formula; symmetry; method; energy of mixing from ZrS2 and ZrSe2 in the Fd-3m structure [meV/atom]
orthorhombic ZrSeS; Imma; HSE; 1.577